* orthorhombic Sc2CoRh3Sn2 (space group Fmmm), +1.5% uniaxial strain along [100]: r2SCAN meta-GGA density of states within about 0.2 eV of the Fermi level 0.525 states/eV per atom, energy relative to the unstrained cell 1.128 meV/atom, uniaxial stress, positive in tension 1.785 GPa